crystal  space group  case  theory  result
zinc silicon nitride  P21/c  under 5 GPa  PBE0@PBE  calculated direct band gap 5.765 eV
Au3Cu4InSn4  P4mm  -  PBE  volume per atom 19.5 Å^3/atom
MgSSeZn  P3m1  -  PBE  lattice constant a 4.033 Å; unit cell dimension c 6.640 Å; ρ 3.563 g cm⁻³; average nearest-neighbor distance ⟨d_NN⟩ 2.454 Å; minimum first-shell distance around Se 2.478 Å; longest Se–X distance (X = first-shell neighbor) 2.527 Å
MoS4W  P-6m2  uniaxial [0001] strain of +3.6%, laterally clamped  LDA  total energy per atom referenced to zero strain 2.273 meV/atom; uniaxial normal stress (compression negative) 1.308 GPa
AlB2N3  R3  -  PBE  ρ 3.342 g cm⁻³; average nearest-neighbor distance ⟨d_NN⟩ 1.625 Å; lattice constant a 4.800 Å; unit cell dimension c 13.54 Å; average distance from the B site to its 4 nearest neighbors 1.639 Å
LaRu2As2  I4/mmm  -  PET-OMat-S (machine-learned potential)  volume per atom 19.3 Å^3/atom
Cd2SeTe  P3m1  -1% biaxial strain in the (11-20) plane  HSE06@PBE  calculated band gap 0.98 eV
NbMo2CrN4  P2/m  +3% biaxial strain in the (100) plane  PBE  magnetic moment 0.18 Bohr magnetons per atom